Computed values

DFT-r2SCAN predicts that a free-standing 1.86 nm thick (111) film of Cu (space group Fm-3m) (9 atomic layers, with 9 N atoms/nm² adsorbed in an ordered layer on the top face) (remark: the adsorbed layer is unstable against desorbing as molecules) has a N height above the topmost atom of the film of 0.98 Å and a shortest N–Cu adsorbate–substrate distance of 1.81 Å.